Crystal; Symmetry; System; Theory; Remark; Pair interaction energy E_int (negative values indicate attraction) [eV]
monoclinic Ag9Au2Pt16; No. 12; far configuration; EAM (force field); -; -0.029
trigonal Ga6Zn3Au5Ag; No. 157; middle one of the dopant pairs; r²SCAN; doubtful: the cell, or its vacuum, may be too small for this result; -0.019
triclinic Ga8PGeAs5Sb; No. 1; pair in the close arrangement; PET-OMAD-S (machine-learned potential); -; 0.150
monoclinic RbFr5H2Cl4; No. 8; pair in the close arrangement; LAK; doubtful: it includes the strain energy of another functional's geometry; -0.022
triclinic Mg2Ca7SN5; No. 1; pair in the close arrangement; PBEsol; doubtful: the reference from which the result counts may be unsound; 0.287
triclinic Ga5In2GeP2Sb6; No. 1; far configuration; r2SCAN+SOC; doubtful: it includes the strain energy of another functional's geometry; -0.114
Sc8TiC6; P1; middle pair; PET-MAD-S 1.6 (machine-learned potential); -; -0.044
BaNb6AgO9; Cm; close pair; r2SCAN+D3(BJ); doubtful: the reference from which the result counts may be unsound; -0.614
monoclinic ordered Cs2TlRhBr0.5Cl5.5; No. 6; middle one of the dopant pairs; TM; -; 0.000
trigonal Ge7SbSi16; No. 164; far configuration; LDA; doubtful: it includes the strain energy of another functional's geometry; 0.164
Bi6O3GeS5; Cm; close pair; HSE06; doubtful: it includes the strain energy of another functional's geometry; -1.383
rhombohedral In4Zn4PO9; No. 160; middle one of the dopant pairs; mBEEF; doubtful: it includes the strain energy of another functional's geometry; 2.050
trigonal ordered In0.25Al0.125Ga0.625As0.75Sb0.25; No. 156; far configuration; SevenNet-l3i5 (machine-learned potential); -; -0.217
Sn2Ge2BSi7; P1; close pair; r2SCAN-L; doubtful: it includes the strain energy of another functional's geometry; 0.819
triclinic La3Sr3Na3O2F16; No. 1; pair in the close arrangement; r²SCAN; -; -1.611
In2Ga6AsSe7; P1; middle pair; HSE06+D3(BJ); doubtful: it includes the strain energy of another functional's geometry; -0.204
monoclinic Sn2Ga19P15Sb6; No. 8; far configuration; SevenNet-l3i5+D3(BJ) (machine-learned potential); -; 0.151
Rb2Sr4Bi2O9F; Pmmm; middle pair; r²SCAN; doubtful: the cell's symmetry or starting geometry may have kept it from a lower structure; 0.368
triclinic Mg7NaC12; No. 2; far configuration; r²SCAN; -; -0.198
monoclinic Ta2Al2Mg4SeN7; No. 8; pair in the close arrangement; PBEsol; -; 0.162
orthorhombic Ag4Pt11Ir; No. 38; pair in the close arrangement; r2SCAN+SOC; doubtful: it includes the strain energy of another functional's geometry; -0.080
triclinic Sn4Sc4Mg4PN11; No. 1; middle one of the dopant pairs; PET-OMAD-S (machine-learned potential); -; -0.254
monoclinic Pt3K6Ge2C16N18; No. 12; middle one of the dopant pairs; N12; doubtful: it includes the strain energy of another functional's geometry; -2.860
Ti11PbAu4; Immm; close pair; HSE06; doubtful: it includes the strain energy of another functional's geometry; 0.272
rhombohedral ZnZr8O9; No. 146; far configuration; HSE06; doubtful: it includes the strain energy of another functional's geometry; 0.310
orthorhombic MoCr7Ta4; No. 20; middle one of the dopant pairs; HSE06; doubtful: it includes the strain energy of another functional's geometry; -0.048
monoclinic Zn2Cu9Au3Ba6As10; No. 5; pair in the close arrangement; HSE06; doubtful: it includes the strain energy of another functional's geometry; -0.018
monoclinic Ir4Ca4SO13; No. 5; far configuration; MACE-MPA-0 (machine-learned potential); -; 0.256
triclinic Pb4O7Br; No. 1; middle one of the dopant pairs; PBEsol; doubtful; -0.044
triclinic Al12GeP7As2Sb2; No. 1; far configuration; HSE06; doubtful: it includes the strain energy of another functional's geometry; -0.070
tetragonal Cd8PS5Te2; No. 111; far configuration; PBEsol; -; 0.114
monoclinic Al7Cd2GeAs8S2; No. 8; far configuration; MACE-MPA-0 (machine-learned potential); -; 0.323